Calculated properties

AlCLaY2 [P4/mmm] by SCAN+rVV10 (remark: doubtful: it includes the strain energy of another functional's geometry) -> energy of mixing from Y3AlC and La3AlC in the Pm-3m structure 42.38 meV/atom
La3Y3Al2C2 [Fmmm] by PET-OMat-S (machine-learned potential) (remark: doubtful: the cell and its end members may not have kept one structure) -> energy of mixing from Y3AlC and La3AlC in the Pm-3m structure 35.57 meV/atom